DFT results

rutile iridium oxide by SCAN → electronic density of states near the Fermi level (within about 0.4 eV) 0.472 states/eV per atom